DFT results

According to r²SCAN, Si substituting for Al (site 1 of 2) in W3Mo3Al2 [Pmm2] (1 in 8) has a cell parameter a of 4.918 Å, a lattice parameter b of 4.983 Å, a c of 4.955 Å, a ⟨d⟩ from the doped site to its 12 NNs of 2.752 Å and a ΔV/V (per-atom volumes) of -0.451 %.
At the HSE06 level, the point defect O(F) (next to 2 Ni and 1 Zn) in F8Ni2SrZn [Cmmm] (site fraction 1/32) shows a cell parameter a of 6.843 Å, a lattice parameter b of 7.083 Å, a c of 6.556 Å, a ⟨d⟩ from the doped site to its 3 NNs of 2.057 Å and a ΔV/V (per-atom volumes) of 0.066 %.
According to HSE06, the point defect Sr(Ca) (site 2 of 2) in two-layer pseudowollastonite (CaO3Si) (site fraction 1/6) has a cell parameter a of 11.89 Å, a lattice parameter b of 6.951 Å, a c of 10.59 Å, a ⟨d⟩ from the doped site to its 8 NNs of 2.606 Å and a ΔV/V (per-atom volumes) of 2.182 %.
At the r²SCAN level, the point defect Ti(Ca) (next to 6 Ge) in CaGeIn [P6_3/mmc] (site fraction 1/12) shows a cell parameter a of 4.408 Å, a c of 17.88 Å, a ⟨d⟩ from the doped site to its 6 NNs of 2.854 Å and a ΔV/V (per-atom volumes) of -0.976 %.
According to r2SCAN+D3(BJ), the point defect Bi(Si) (site 1 of 2) in Se2Si [P2_1/c] (site fraction 1/8) has a cell parameter a of 6.382 Å, a lattice parameter b of 16.95 Å, a c of 6.196 Å, a ⟨d⟩ from the doped site to its 4 NNs of 2.768 Å and a ΔV/V (per-atom volumes) of 1.980 %.
According to r²SCAN, C2TaTi3 [R-3m] has a cell parameter a of 6.191 Å and a c of 14.50 Å.
According to r²SCAN, the point defect Sn(Al) in AlAuCa [P4/nmm] (site fraction 1/8) has a cell parameter a of 4.347 Å, a c of 7.132 Å, a ⟨d⟩ from the doped site to its 4 NNs of 2.749 Å and a ΔV/V (per-atom volumes) of 1.670 %.
At the r²SCAN level, Ba5Bi2OSe [P4/mmm] shows a cell parameter a of 5.214 Å and a c of 12.63 Å.
At the r²SCAN level, Cr substituting for Ir in IrN2 [P21/c] (1 in 16) shows a cell parameter a of 4.838 Å, a lattice parameter b of 4.893 Å, a c of 4.875 Å, a ⟨d⟩ from the doped site to its 6 NNs of 2.062 Å and a ΔV/V (per-atom volumes) of -0.312 %.
At the r²SCAN level, AlO4V [F-43m] shows a cell parameter a of 7.950 Å.
According to r²SCAN, Ga substituting for Cd in Cd2Sn2PAs3 [C2] (1 in 8) has a cell parameter a of 13.31 Å, a lattice parameter b of 6.089 Å, a c of 6.071 Å, a ⟨d⟩ from the doped site to its 4 NNs of 2.486 Å and a ΔV/V (per-atom volumes) of -0.468 %.
According to r²SCAN, C7Nb2W5 [P-6m2] has a cell parameter a of 2.946 Å and a c of 19.96 Å.